Formula; System; Theory; Remark; Result
uncoated beta-Ga2O3(010); ordered monolayer of the phosphonic acid C12H27O3P (R-PO(OH)2 → RPO3H* + H*, R = dodecyl, H* on a surface anion); optB88-vdW on rev-vdW-DF2 geometries; "this kind of calculation missed its lab check; at one density or more, protons moved, so the layer isn't quite the equation's product; at one density or more, includes a rearrangement of the surface"; optimal packing density among 1.46, 2.91 and 4.37 (lowest energy per molecule) 1.46 molecules/nm²
unpassivated (110) face of rutile-structured TiO2; ordered monolayer of the phosphonic acid C2H7O3P (R-PO(OH)2 → RPO3H* + H*, R = ethyl, H* on a surface anion); rev-vdW-DF2; "this kind of calculation missed its lab check; sensitive to the slab's thickness; at one density or more, not every molecule is bonded to the surface; at one density or more, a proton has passed between the heads, so the equation gives their average form; at one density or more, protons moved, so the layer isn't quite the equation's product"; optimal packing density among 2.61, 3.49 and 5.23 (lowest energy per molecule) 2.61 molecules/nm²
adsorbate-free Al(111) surface; ordered monolayer of the amine C8H19N (R-NH2 → RNH2*, R = octyl); r2SCAN+rVV10 on rev-vdW-DF2 geometries; this kind of calculation missed its lab check; optimal packing density among 3.63, 4.15 and 4.84 (lowest energy per molecule) 3.63 molecules/nm²
bare Au(111); ordered monolayer of the phosphonic acid C11H25O4P (R-PO(OH)2 → RPO3H* + ½ H2, R = 11-hydroxyundecyl); rev-vdW-DF2; "this kind of calculation missed its lab check; without the herringbone reconstruction"; optimal packing density among 3.43, 3.92 and 4.58 (lowest energy per molecule) 4.58 molecules/nm²